DFT results

gaseous FeI2(CO)3, name: tricarbonyldiiodoiron
functional: ωB97X-D3(BJ)
remark: a ground state's spin is unsure
lowest Hirshfeld spin population on one carbonyl ligand: -0.03
highest Hirshfeld spin population on one carbonyl ligand: 0.04

gaseous Co(SiH3)(CO)4⁺, doublet, cation of: tetracarbonyl(silyl)cobalt
functional: ωB97X-D3(BJ)
lowest Hirshfeld spin population on one carbonyl ligand: 0.01
highest Hirshfeld spin population on one carbonyl ligand: 0.02

gaseous IrBr(CO)2⁻, doublet, anion of: bromodicarbonyliridium
functional: ωB97X-D3(BJ)
lowest Hirshfeld spin population on one carbonyl ligand: 0.17
highest Hirshfeld spin population on one carbonyl ligand: 0.19

gaseous MoCl2(CO)3⁺, doublet, cation of: tricarbonyldichloromolybdenum
functional: ωB97X-D3(BJ)
lowest Hirshfeld spin population on one carbonyl ligand: -0.01
highest Hirshfeld spin population on one carbonyl ligand: 0.04

gaseous RuI(CO)3, name: tricarbonyliodoruthenium
functional: ωB97X-D3(BJ)
lowest Hirshfeld spin population on one carbonyl ligand: 0.00
highest Hirshfeld spin population on one carbonyl ligand: 0.01

gaseous RhF(CO)3⁻, doublet, anion of: tricarbonylfluororhodium
functional: ωB97X-D3(BJ)
lowest Hirshfeld spin population on one carbonyl ligand: 0.18
highest Hirshfeld spin population on one carbonyl ligand: 0.19

gaseous IrH(CO)4⁻, doublet, anion of: tetracarbonylhydridoiridium
functional: ωB97X-D3(BJ)
lowest Hirshfeld spin population on one carbonyl ligand: 0.03
highest Hirshfeld spin population on one carbonyl ligand: 0.65

gaseous Co(SiH3)(CO)4⁻, doublet, anion of: tetracarbonyl(silyl)cobalt
functional: ωB97X-D3(BJ)
lowest Hirshfeld spin population on one carbonyl ligand: 0.02
highest Hirshfeld spin population on one carbonyl ligand: 0.44

gaseous Mo(cod)(CO)3⁺, doublet, cation of: tricarbonyl(1,5-cyclooctadiene)molybdenum
functional: ωB97X-D3(BJ)
lowest Hirshfeld spin population on one carbonyl ligand: 0.01
highest Hirshfeld spin population on one carbonyl ligand: 0.10

gaseous FeBr2(CO)4⁺, doublet, cation of: dibromotetracarbonyliron
functional: ωB97X-D3(BJ)
lowest Hirshfeld spin population on one carbonyl ligand: 0.00
highest Hirshfeld spin population on one carbonyl ligand: 0.01

gaseous Co(SiH3)(CO)2, name: dicarbonyl(silyl)cobalt
functional: ωB97X-D3(BJ)
remark: a ground state's spin is unsure
lowest Hirshfeld spin population on one carbonyl ligand: -0.02
highest Hirshfeld spin population on one carbonyl ligand: 0.01

gaseous FeH(CO)3, name: tricarbonylhydridoiron
functional: ωB97X-D3(BJ)
lowest Hirshfeld spin population on one carbonyl ligand: -0.05
highest Hirshfeld spin population on one carbonyl ligand: -0.03